Relaxed structures from a DFT study of the reaction O-H* + Ti(NEtMe)4 → O-Ti(NEtMe)3* + HNEtMe (first ligand exchange) on hydroxylated anatase TiO2(001), with 4.7 terminal OH per nm²

They can include metastable forms and reference structures, such as a clean host or a free molecule. Learned potentials proposed many of the starting structures, and made any amorphous part.

A slab (C12H44N4O78Ti37), relaxed in r2SCAN+rVV10 with the first 63 atoms held:
175
Lattice="11.3252 0 0 0 11.3252 0 0 0 32.5" pbc="T T F"
H 8.209 0.358 6
H 1.219 0.565 6.51
H 5.074 3.08 6.616
O 7.602 0.597 6.709
H 11.316 2.146 6.725
O 0.296 0.587 6.818
O 3.492 0.589 6.821
H 3.692 1.567 6.768
H 7.426 2.144 6.76
O 11.254 3.138 6.787
O 4.137 3.077 6.883
O 7.269 3.125 6.881
O 0.017 5.879 7.621
O 3.733 5.895 7.627
O 7.56 5.909 7.598
O 11.28 9.149 7.622
O 3.805 9.166 7.598
O 7.571 9.197 7.658
Ti 11.31 4.165 8.206
Ti 3.755 10.856 8.22
Ti 7.536 10.867 8.233
Ti 3.772 4.221 8.28
Ti 7.527 4.213 8.252
Ti 11.322 10.812 8.269
Ti -0.001 7.499 8.414
Ti 3.772 7.538 8.405
Ti 7.549 7.511 8.417
O 5.666 11.151 8.643
O 1.909 3.917 8.657
O 9.411 4.004 8.693
O 9.453 11.131 8.65
O 5.644 4.198 8.778
O 5.663 7.532 8.775
O 9.434 7.519 8.785
O 1.884 7.566 8.78
O 1.871 10.9 8.752
O 3.765 3.738 10.233
O 7.541 3.722 10.218
O 11.323 3.737 10.187
O 7.551 11.246 10.197
O 11.315 11.25 10.237
O 3.781 11.277 10.204
O 3.774 7.502 10.328
O 7.546 7.479 10.333
O 11.324 7.494 10.337
Ti 1.874 3.714 10.639
Ti 9.431 3.734 10.633
Ti 5.655 11.305 10.639
Ti 9.438 11.298 10.65
Ti 5.659 3.75 10.664
Ti 1.887 7.501 10.727
Ti 5.658 7.518 10.728
Ti 9.437 7.509 10.728
Ti 1.89 11.271 10.658
O 1.876 1.839 11.058
O 5.665 1.846 11.06
O 9.434 1.844 11.06
O 1.883 5.615 11.093
O 5.657 5.631 11.125
O 9.435 5.617 11.103
O 1.894 9.389 11.119
O 5.66 9.404 11.093
O 9.427 9.398 11.096
O 5.666 11.3 12.628
O 9.423 11.282 12.608
O 1.89 3.721 12.672
O 5.642 3.724 12.691
O 9.443 3.718 12.686
O 1.879 7.513 12.671
O 5.673 7.52 12.695
O 9.429 7.507 12.691
O 1.893 11.295 12.657
Ti 1.885 9.414 13.036
Ti 5.674 9.417 13.031
Ti 9.426 9.404 13.031
Ti 5.663 1.847 13.113
Ti 9.424 1.835 13.077
Ti 1.894 1.861 13.103
Ti 1.88 5.609 13.089
Ti 5.675 5.596 13.119
Ti 9.423 5.584 13.128
O 3.777 9.417 13.422
O 7.551 9.413 13.437
O 11.32 9.411 13.43
O 0.003 1.815 13.514
O 7.547 1.85 13.531
O 0.001 5.595 13.543
O 3.771 5.624 13.525
O 3.767 1.823 13.565
O 7.541 5.578 13.56
O 9.444 1.405 14.971
O 1.893 6.045 14.995
O 1.888 9.412 14.985
O 5.662 9.46 14.981
O 9.437 9.457 14.988
O 5.678 1.606 15.062
O 1.856 1.721 15.102
O 5.619 5.862 15.097
O 9.459 5.887 15.075
Ti 11.322 9.425 15.346
Ti 3.776 9.452 15.334
Ti 7.551 9.423 15.375
Ti 3.781 1.449 15.548
Ti 7.565 1.397 15.514
Ti 11.316 1.401 15.465
Ti 0.012 6.111 15.496
Ti 3.769 6.132 15.463
Ti 7.544 6.068 15.569
O 3.803 7.808 16.129
O 7.546 7.812 16.194
O 11.307 7.799 16.161
O 7.53 11.043 16.216
O 0.046 11.065 16.151
O 3.751 11.074 16.158
O 7.826 2.54 16.847
O 10.903 2.58 16.839
H 7.676 3.554 16.895
H 0.033 4.08 16.936
O 3.432 5.035 16.923
O 7.55 5.038 16.927
O 0.245 5.059 16.933
O 3.844 2.484 16.979
H 9.94 2.607 17
H 3.775 3.477 17.006
H 2.477 5.011 17.119
H 5.774 8.571 17.809
H 10.148 6.85 18.182
H 8.089 5.776 18.34
H 8.8 7.96 18.313
H 3.595 7.434 18.43
H 5.647 2.222 18.701
H 5.741 10.856 18.747
H 5.862 4.64 18.783
C 9.397 7.241 18.874
C 5.88 8.718 18.891
H 10.086 4.735 19.031
H 4.191 10.078 19.017
H 6.965 8.771 19.08
N 8.493 6.114 19.248
C 5.247 10.046 19.287
C 3.926 7.344 19.469
C 5.965 2.672 19.641
H 4.396 4.141 19.608
N 5.358 7.54 19.581
H 7.052 2.596 19.701
C 5.493 4.12 19.683
C 9.276 4.952 19.733
H 10.696 8.723 19.694
H 8.622 4.085 19.807
H 3.661 6.351 19.833
C 10.076 7.902 20.056
H 3.38 8.083 20.068
Ti 6.691 6.501 20.378
H 5.338 10.236 20.359
H 5.529 2.092 20.458
H 10.73 7.211 20.591
H 9.706 5.156 20.712
H 9.348 8.307 20.76
N 5.915 4.869 20.871
H 7.686 10.054 21.43
N 7.096 7.39 21.995
H 4.388 4.14 22.116
C 5.473 4.318 22.128
H 5.623 8.837 22.1
H 5.958 3.36 22.353
H 8.352 5.746 22.37
C 7.51 9.803 22.477
C 6.57 8.606 22.591
C 8.077 6.707 22.819
H 5.695 5.013 22.937
H 9.002 7.283 22.946
H 8.475 9.605 22.948
H 7.074 10.676 22.966
H 6.345 8.416 23.651
H 7.671 6.491 23.817

A slab (C12H44N4O78Ti37), relaxed in r2SCAN+rVV10 with the first 63 atoms held:
175
Lattice="11.3252 0 0 0 11.3252 0 0 0 32.5" pbc="T T F"
H 8.209 0.358 6
H 1.219 0.565 6.51
H 5.074 3.08 6.616
O 7.602 0.597 6.709
H 11.316 2.146 6.725
O 0.296 0.587 6.818
O 3.492 0.589 6.821
H 3.692 1.567 6.768
H 7.426 2.144 6.76
O 11.254 3.138 6.787
O 4.137 3.077 6.883
O 7.269 3.125 6.881
O 0.017 5.879 7.621
O 3.733 5.895 7.627
O 7.56 5.909 7.598
O 11.28 9.149 7.622
O 3.805 9.166 7.598
O 7.571 9.197 7.658
Ti 11.31 4.165 8.206
Ti 3.755 10.856 8.22
Ti 7.536 10.867 8.233
Ti 3.772 4.221 8.28
Ti 7.527 4.213 8.252
Ti 11.322 10.812 8.269
Ti -0.001 7.499 8.414
Ti 3.772 7.538 8.405
Ti 7.549 7.511 8.417
O 5.666 11.151 8.643
O 1.909 3.917 8.657
O 9.411 4.004 8.693
O 9.453 11.131 8.65
O 5.644 4.198 8.778
O 5.663 7.532 8.775
O 9.434 7.519 8.785
O 1.884 7.566 8.78
O 1.871 10.9 8.752
O 3.765 3.738 10.233
O 7.541 3.722 10.218
O 11.323 3.737 10.187
O 7.551 11.246 10.197
O 11.315 11.25 10.237
O 3.781 11.277 10.204
O 3.774 7.502 10.328
O 7.546 7.479 10.333
O 11.324 7.494 10.337
Ti 1.874 3.714 10.639
Ti 9.431 3.734 10.633
Ti 5.655 11.305 10.639
Ti 9.438 11.298 10.65
Ti 5.659 3.75 10.664
Ti 1.887 7.501 10.727
Ti 5.658 7.518 10.728
Ti 9.437 7.509 10.728
Ti 1.89 11.271 10.658
O 1.876 1.839 11.058
O 5.665 1.846 11.06
O 9.434 1.844 11.06
O 1.883 5.615 11.093
O 5.657 5.631 11.125
O 9.435 5.617 11.103
O 1.894 9.389 11.119
O 5.66 9.404 11.093
O 9.427 9.398 11.096
O 5.663 11.299 12.627
O 9.415 11.283 12.61
O 1.887 3.722 12.67
O 5.638 3.724 12.691
O 9.437 3.719 12.685
O 1.874 7.512 12.672
O 5.672 7.52 12.696
O 9.424 7.507 12.691
O 1.89 11.294 12.655
Ti 1.882 9.413 13.035
Ti 5.669 9.416 13.03
Ti 9.421 9.405 13.03
Ti 5.661 1.845 13.112
Ti 9.418 1.837 13.08
Ti 1.887 1.86 13.102
Ti 1.88 5.608 13.091
Ti 5.676 5.593 13.119
Ti 9.419 5.585 13.129
O 3.772 9.419 13.42
O 7.547 9.416 13.435
O 11.316 9.413 13.427
O 11.322 1.813 13.513
O 7.542 1.85 13.532
O -0.001 5.596 13.544
O 3.77 5.628 13.523
O 3.761 1.821 13.56
O 7.539 5.576 13.561
O 9.437 1.432 14.98
O 1.895 6.025 14.999
O 1.884 9.411 14.983
O 5.657 9.47 14.979
O 9.433 9.452 14.988
O 5.671 1.602 15.057
O 1.851 1.72 15.097
O 5.618 5.847 15.099
O 9.457 5.886 15.077
Ti 11.318 9.424 15.343
Ti 3.772 9.452 15.332
Ti 7.545 9.425 15.372
Ti 3.776 1.445 15.538
Ti 7.556 1.404 15.522
Ti 11.313 1.403 15.466
Ti 0.012 6.107 15.496
Ti 3.772 6.13 15.463
Ti 7.542 6.064 15.577
O 3.804 7.806 16.124
O 0.038 11.065 16.146
O 7.531 7.815 16.189
O 11.31 7.798 16.154
O 7.532 11.046 16.213
O 3.74 11.072 16.157
O 7.785 2.537 16.869
O 10.919 2.576 16.853
H 7.649 3.55 16.919
H 0.039 4.082 16.947
O 3.453 5.043 16.938
O 7.55 5.05 16.942
O 0.237 5.065 16.942
O 3.841 2.494 16.959
H 9.959 2.605 17.025
H 3.782 3.489 16.977
H 2.502 5.023 17.151
H 5.832 8.59 17.858
H 10.074 6.862 18.073
H 8.77 8.013 18.258
H 8.024 5.842 18.373
H 3.694 7.401 18.425
H 5.693 10.907 18.7
C 9.38 7.29 18.799
C 5.9 8.781 18.937
H 5.648 4.814 19.013
H 10.049 4.803 19.013
H 4.165 10.085 18.97
H 4.022 3.008 19.224
H 6.978 8.875 19.157
N 8.472 6.196 19.253
C 5.215 10.103 19.264
C 3.975 7.358 19.482
H 10.794 8.732 19.483
H 6.435 3.381 19.647
C 9.254 5.03 19.73
N 5.391 7.614 19.656
H 8.596 4.167 19.819
C 5.703 4.164 19.9
H 3.73 6.369 19.867
C 10.154 7.961 19.914
H 3.372 8.093 20.027
C 4.344 3.517 20.132
H 5.274 10.338 20.328
H 3.592 4.261 20.403
H 10.801 7.259 20.445
Ti 6.764 6.654 20.483
H 9.486 8.436 20.635
H 9.707 5.234 20.699
H 4.392 2.775 20.93
N 6.195 4.954 21.036
H 7.777 10.27 21.176
N 7.286 7.653 22.003
H 6.911 3.307 22.134
H 5.785 9.076 22.08
C 6.311 4.218 22.272
C 7.664 10.111 22.25
H 8.682 6.129 22.397
C 6.766 8.908 22.525
H 5.333 3.911 22.659
H 8.657 9.984 22.683
H 7.228 11.015 22.681
C 8.345 7.084 22.814
H 9.227 7.734 22.871
H 6.789 4.833 23.034
H 6.612 8.805 23.61
H 8 6.892 23.839

A slab (C12H44N4O78Ti37), relaxed in r2SCAN+rVV10 with the first 63 atoms held:
175
Lattice="11.3252 0 0 0 11.3252 0 0 0 32.5" pbc="T T F"
H 8.209 0.358 6
H 1.219 0.565 6.51
H 5.074 3.08 6.616
O 7.602 0.597 6.709
H 11.316 2.146 6.725
O 0.296 0.587 6.818
O 3.492 0.589 6.821
H 3.692 1.567 6.768
H 7.426 2.144 6.76
O 11.254 3.138 6.787
O 4.137 3.077 6.883
O 7.269 3.125 6.881
O 0.017 5.879 7.621
O 3.733 5.895 7.627
O 7.56 5.909 7.598
O 11.28 9.149 7.622
O 3.805 9.166 7.598
O 7.571 9.197 7.658
Ti 11.31 4.165 8.206
Ti 3.755 10.856 8.22
Ti 7.536 10.867 8.233
Ti 3.772 4.221 8.28
Ti 7.527 4.213 8.252
Ti 11.322 10.812 8.269
Ti -0.001 7.499 8.414
Ti 3.772 7.538 8.405
Ti 7.549 7.511 8.417
O 5.666 11.151 8.643
O 1.909 3.917 8.657
O 9.411 4.004 8.693
O 9.453 11.131 8.65
O 5.644 4.198 8.778
O 5.663 7.532 8.775
O 9.434 7.519 8.785
O 1.884 7.566 8.78
O 1.871 10.9 8.752
O 3.765 3.738 10.233
O 7.541 3.722 10.218
O 11.323 3.737 10.187
O 7.551 11.246 10.197
O 11.315 11.25 10.237
O 3.781 11.277 10.204
O 3.774 7.502 10.328
O 7.546 7.479 10.333
O 11.324 7.494 10.337
Ti 1.874 3.714 10.639
Ti 9.431 3.734 10.633
Ti 5.655 11.305 10.639
Ti 9.438 11.298 10.65
Ti 5.659 3.75 10.664
Ti 1.887 7.501 10.727
Ti 5.658 7.518 10.728
Ti 9.437 7.509 10.728
Ti 1.89 11.271 10.658
O 1.876 1.839 11.058
O 5.665 1.846 11.06
O 9.434 1.844 11.06
O 1.883 5.615 11.093
O 5.657 5.631 11.125
O 9.435 5.617 11.103
O 1.894 9.389 11.119
O 5.66 9.404 11.093
O 9.427 9.398 11.096
O 5.664 11.299 12.628
O 9.416 11.283 12.61
O 1.885 3.721 12.671
O 5.638 3.723 12.691
O 9.44 3.718 12.685
O 1.879 7.513 12.67
O 5.669 7.521 12.695
O 9.422 7.508 12.691
O 1.889 11.294 12.655
Ti 1.88 9.413 13.035
Ti 5.671 9.417 13.031
Ti 9.421 9.404 13.031
Ti 5.66 1.847 13.112
Ti 9.419 1.836 13.079
Ti 1.888 1.86 13.103
Ti 1.879 5.609 13.088
Ti 5.675 5.596 13.119
Ti 9.417 5.584 13.128
O 3.774 9.418 13.423
O 7.547 9.413 13.439
O 11.316 9.407 13.428
O 11.324 1.81 13.513
O 7.542 1.851 13.536
O 0 5.597 13.539
O 3.769 5.621 13.526
O 3.762 1.821 13.562
O 7.537 5.575 13.556
O 9.438 1.428 14.98
O 1.892 6.045 14.993
O 1.882 9.41 14.985
O 5.659 9.457 14.985
O 9.435 9.467 14.987
O 5.671 1.601 15.06
O 1.851 1.72 15.099
O 5.617 5.871 15.099
O 9.458 5.887 15.071
Ti 11.317 9.423 15.346
Ti 3.77 9.45 15.333
Ti 7.547 9.431 15.378
Ti 3.777 1.445 15.543
Ti 7.558 1.411 15.523
Ti 11.314 1.401 15.465
Ti 0.008 6.111 15.488
Ti 3.766 6.132 15.462
Ti 7.539 6.078 15.575
O 3.793 7.807 16.13
O 0.041 11.064 16.15
O 7.571 7.826 16.205
O 11.297 7.797 16.162
O 3.742 11.072 16.158
O 7.531 11.053 16.218
O 10.917 2.578 16.849
O 7.793 2.561 16.858
H 7.662 3.576 16.902
H 0.044 4.072 16.923
O 3.439 5.034 16.924
O 0.25 5.055 16.921
O 7.568 5.077 16.941
O 3.841 2.485 16.97
H 9.956 2.612 17.014
H 3.779 3.48 16.99
H 2.486 5.006 17.125
H 5.673 8.626 17.68
H 9.191 8.688 17.899
H 8.565 6.206 18.164
H 3.704 7.339 18.462
H 10.804 6.851 18.557
H 5.51 10.921 18.593
C 5.868 8.809 18.743
H 6.953 8.966 18.821
H 5.793 4.736 18.871
H 10.265 4.69 18.916
C 9.658 8.64 18.884
H 10.559 9.255 18.852
H 4.07 10.002 18.998
N 8.873 6.271 19.146
H 8.585 4.178 19.174
C 10.024 7.215 19.231
C 5.143 10.076 19.18
H 4.206 2.934 19.269
H 6.631 3.355 19.549
C 9.345 4.899 19.465
C 4.111 7.271 19.476
N 5.523 7.6 19.492
H 8.983 9.076 19.623
C 5.902 4.143 19.791
H 3.962 6.258 19.843
C 4.571 3.485 20.136
H 3.54 7.952 20.119
Ti 6.99 6.685 20.211
H 10.416 7.152 20.25
H 5.3 10.293 20.238
H 3.819 4.223 20.422
H 9.54 4.811 20.535
N 6.443 5.006 20.848
H 4.682 2.776 20.958
H 7.664 10.41 21.005
N 7.495 7.707 21.718
H 5.86 8.959 21.914
H 7.242 3.444 22.009
H 9.039 6.309 22.025
C 6.628 4.35 22.119
C 7.626 10.18 22.071
C 6.87 8.877 22.316
H 9.478 7.965 22.439
H 8.649 10.133 22.447
C 8.655 7.24 22.453
H 5.675 4.048 22.567
H 7.123 11.007 22.576
H 7.123 5.02 22.821
H 6.773 8.71 23.399
H 8.404 7.038 23.504

A slab (C9H35N3O78Ti37), relaxed in r2SCAN+rVV10 with the first 63 atoms held:
162
Lattice="11.3252 0 0 0 11.3252 0 0 0 32.5" pbc="T T F"
H 8.209 0.358 6
H 1.219 0.565 6.51
H 5.074 3.08 6.616
O 7.602 0.597 6.709
H 11.316 2.146 6.725
O 0.296 0.587 6.818
O 3.492 0.589 6.821
H 3.692 1.567 6.768
H 7.426 2.144 6.76
O 11.254 3.138 6.787
O 4.137 3.077 6.883
O 7.269 3.125 6.881
O 0.017 5.879 7.621
O 3.733 5.895 7.627
O 7.56 5.909 7.598
O 11.28 9.149 7.622
O 3.805 9.166 7.598
O 7.571 9.197 7.658
Ti 11.31 4.165 8.206
Ti 3.755 10.856 8.22
Ti 7.536 10.867 8.233
Ti 3.772 4.221 8.28
Ti 7.527 4.213 8.252
Ti 11.322 10.812 8.269
Ti -0.001 7.499 8.414
Ti 3.772 7.538 8.405
Ti 7.549 7.511 8.417
O 5.666 11.151 8.643
O 1.909 3.917 8.657
O 9.411 4.004 8.693
O 9.453 11.131 8.65
O 5.644 4.198 8.778
O 5.663 7.532 8.775
O 9.434 7.519 8.785
O 1.884 7.566 8.78
O 1.871 10.9 8.752
O 3.765 3.738 10.233
O 7.541 3.722 10.218
O 11.323 3.737 10.187
O 7.551 11.246 10.197
O 11.315 11.25 10.237
O 3.781 11.277 10.204
O 3.774 7.502 10.328
O 7.546 7.479 10.333
O 11.324 7.494 10.337
Ti 1.874 3.714 10.639
Ti 9.431 3.734 10.633
Ti 5.655 11.305 10.639
Ti 9.438 11.298 10.65
Ti 5.659 3.75 10.664
Ti 1.887 7.501 10.727
Ti 5.658 7.518 10.728
Ti 9.437 7.509 10.728
Ti 1.89 11.271 10.658
O 1.876 1.839 11.058
O 5.665 1.846 11.06
O 9.434 1.844 11.06
O 1.883 5.615 11.093
O 5.657 5.631 11.125
O 9.435 5.617 11.103
O 1.894 9.389 11.119
O 5.66 9.404 11.093
O 9.427 9.398 11.096
O 5.635 11.282 12.598
O 9.434 11.3 12.638
O 1.859 3.719 12.67
O 5.662 3.724 12.697
O 9.445 3.727 12.679
O 1.898 7.499 12.696
O 5.655 7.518 12.692
O 9.42 7.521 12.67
O 1.9 11.292 12.651
Ti 1.901 9.405 13.045
Ti 5.647 9.409 13.037
Ti 9.427 9.419 13.028
Ti 1.878 1.845 13.111
Ti 5.643 1.829 13.069
Ti 9.443 1.867 13.097
Ti 1.897 5.587 13.112
Ti 5.649 5.597 13.131
Ti 9.426 5.609 13.091
O 7.54 9.423 13.433
O 11.323 9.418 13.416
O 7.549 1.82 13.501
O 3.764 1.856 13.526
O 7.552 5.604 13.546
O 11.322 5.64 13.517
O 3.775 9.395 13.453
O 11.313 1.825 13.55
O 3.763 5.588 13.563
O 5.664 1.345 14.943
O 9.452 6.014 15.001
O 1.879 9.449 14.989
O 5.66 9.439 14.997
O 9.436 9.407 14.973
O 1.89 1.631 15.078
O 9.404 1.712 15.097
O 1.833 5.829 15.107
O 5.688 5.898 15.078
Ti 11.322 9.45 15.328
Ti 7.531 1.38 15.442
Ti 3.771 9.4 15.398
Ti 7.544 9.412 15.355
Ti 3.793 1.376 15.495
Ti 11.321 1.459 15.548
Ti 7.56 6.101 15.509
Ti 11.318 6.13 15.458
Ti 3.781 6.06 15.564
O 0.03 7.797 16.115
O 11.289 11.079 16.14
O 3.74 7.799 16.216
O 7.557 7.788 16.167
O 3.737 11.038 16.211
O 7.606 11.054 16.153
O 4.109 2.513 16.825
O 7.084 2.564 16.79
H 3.984 3.546 16.83
H 7.567 4.048 16.901
O 3.77 4.956 16.855
O 7.831 5.015 16.906
O 0.024 2.497 16.98
H 6.119 2.583 16.958
O 10.95 5.1 17.007
H 9.976 5.01 17.057
H 2.405 4.805 17.902
H 2.262 1.754 18.107
H 0.938 6.683 18.167
Ti 0.187 3.547 18.494
H 1.408 0.315 18.669
H 2.603 6.889 18.742
H 8.808 2.214 18.806
N 1.891 4.897 18.805
H 9.475 6.588 18.842
C 1.661 6.359 18.909
C 1.834 1.276 18.989
H 7.842 3.64 19.171
N 9.925 3.872 19.417
C 8.725 3.07 19.475
N 0.82 2.121 19.597
H 3.173 3.436 19.573
H 3.82 5.071 19.614
H 8.059 5.908 19.631
H 2.67 1.073 19.668
C 2.921 4.472 19.797
C 9.095 6.206 19.79
H 1.28 6.615 19.897
C 9.942 5.038 20.285
H 10.925 0.635 20.424
H 10.981 5.374 20.398
H 8.561 2.699 20.497
H 9.112 7.016 20.522
C 0.188 1.507 20.754
H 10.806 2.226 21.17
C 2.469 4.61 21.236
H 9.621 4.731 21.293
H 1.531 4.078 21.402
H 1.779 0.226 21.525
H 2.343 5.651 21.535
C 1.149 1.053 21.851
H 3.222 4.173 21.895
H 1.799 1.87 22.17
H 0.579 0.713 22.717

A slab (C9H35N3O78Ti37), relaxed in r2SCAN+rVV10 with the first 63 atoms held:
162
Lattice="11.3252 0 0 0 11.3252 0 0 0 32.5" pbc="T T F"
H 8.209 0.358 6
H 1.219 0.565 6.51
H 5.074 3.08 6.616
O 7.602 0.597 6.709
H 11.316 2.146 6.725
O 0.296 0.587 6.818
O 3.492 0.589 6.821
H 3.692 1.567 6.768
H 7.426 2.144 6.76
O 11.254 3.138 6.787
O 4.137 3.077 6.883
O 7.269 3.125 6.881
O 0.017 5.879 7.621
O 3.733 5.895 7.627
O 7.56 5.909 7.598
O 11.28 9.149 7.622
O 3.805 9.166 7.598
O 7.571 9.197 7.658
Ti 11.31 4.165 8.206
Ti 3.755 10.856 8.22
Ti 7.536 10.867 8.233
Ti 3.772 4.221 8.28
Ti 7.527 4.213 8.252
Ti 11.322 10.812 8.269
Ti -0.001 7.499 8.414
Ti 3.772 7.538 8.405
Ti 7.549 7.511 8.417
O 5.666 11.151 8.643
O 1.909 3.917 8.657
O 9.411 4.004 8.693
O 9.453 11.131 8.65
O 5.644 4.198 8.778
O 5.663 7.532 8.775
O 9.434 7.519 8.785
O 1.884 7.566 8.78
O 1.871 10.9 8.752
O 3.765 3.738 10.233
O 7.541 3.722 10.218
O 11.323 3.737 10.187
O 7.551 11.246 10.197
O 11.315 11.25 10.237
O 3.781 11.277 10.204
O 3.774 7.502 10.328
O 7.546 7.479 10.333
O 11.324 7.494 10.337
Ti 1.874 3.714 10.639
Ti 9.431 3.734 10.633
Ti 5.655 11.305 10.639
Ti 9.438 11.298 10.65
Ti 5.659 3.75 10.664
Ti 1.887 7.501 10.727
Ti 5.658 7.518 10.728
Ti 9.437 7.509 10.728
Ti 1.89 11.271 10.658
O 1.876 1.839 11.058
O 5.665 1.846 11.06
O 9.434 1.844 11.06
O 1.883 5.615 11.093
O 5.657 5.631 11.125
O 9.435 5.617 11.103
O 1.894 9.389 11.119
O 5.66 9.404 11.093
O 9.427 9.398 11.096
O 1.906 11.291 12.649
O 5.637 11.28 12.592
O 9.435 11.301 12.638
O 1.861 3.721 12.671
O 5.664 3.726 12.697
O 9.445 3.729 12.679
O 1.895 7.498 12.698
O 5.654 7.517 12.695
O 9.421 7.523 12.671
Ti 1.903 9.405 13.045
Ti 5.647 9.408 13.038
Ti 9.428 9.42 13.028
Ti 1.888 1.845 13.105
Ti 5.65 1.827 13.062
Ti 9.449 1.868 13.096
Ti 1.892 5.587 13.118
Ti 5.645 5.596 13.135
Ti 9.422 5.61 13.091
O -0.001 9.427 13.418
O 7.54 9.432 13.434
O 7.554 1.827 13.497
O 11.32 1.828 13.545
O 3.773 1.863 13.517
O 7.547 5.61 13.548
O 11.318 5.64 13.527
O 3.775 9.399 13.456
O 3.758 5.591 13.574
O 5.671 1.304 14.924
O 9.445 6.014 15
O 1.88 9.447 14.991
O 5.661 9.44 14.998
O 9.437 9.408 14.974
O 1.904 1.606 15.063
O 9.41 1.708 15.094
O 1.823 5.811 15.12
O 5.685 5.878 15.091
Ti 11.322 9.453 15.328
Ti 7.533 1.384 15.433
Ti 3.773 9.398 15.401
Ti 7.544 9.422 15.357
Ti 3.805 1.368 15.48
Ti 0.008 1.456 15.532
Ti 7.555 6.106 15.514
Ti 11.306 6.12 15.471
Ti 3.774 6.05 15.578
O 0.027 7.791 16.105
O 11.289 11.08 16.146
O 3.74 7.791 16.214
O 7.552 7.792 16.161
O 3.742 11.033 16.216
O 7.613 11.061 16.16
O 7.054 2.603 16.734
O 4.152 2.534 16.773
H 3.991 3.571 16.813
O 0.075 2.531 16.929
H 6.082 2.627 16.879
H 7.575 4.078 16.914
O 3.756 4.953 16.878
O 7.856 5.038 16.93
O 10.879 5.122 17.043
H 9.901 5.034 17.059
H 2.372 4.767 17.941
H 2.418 1.929 18.139
H 0.984 6.724 18.067
H 1.55 0.442 18.487
Ti 0.115 3.561 18.468
H 9.462 1.712 18.66
H 2.648 6.862 18.657
N 1.828 4.921 18.817
C 1.675 6.398 18.837
C 1.921 1.373 18.933
H 7.996 2.668 18.875
H 10.148 6.431 19.201
C 8.985 2.465 19.291
N 9.781 3.685 19.347
N 0.848 2.151 19.531
H 8.142 4.961 19.48
H 2.687 1.114 19.678
H 3.068 3.48 19.692
H 3.703 5.119 19.745
H 1.292 6.723 19.801
C 2.797 4.517 19.877
C 9.069 4.75 20.031
H 10.506 0.037 20.062
C 9.878 6.022 20.176
H 8.86 2.038 20.296
H 0.792 10.828 20.547
H 10.79 5.842 20.749
H 9.295 6.778 20.704
C 11.3 0.18 20.797
C 0.439 1.636 20.824
H 8.77 4.383 21.026
H 10.967 2.274 21.212
C 2.248 4.678 21.281
H 1.3 4.148 21.391
H 1.284 1.718 21.529
H 2.097 5.724 21.551
H 10.919 11.219 21.779
H 2.953 4.256 21.999
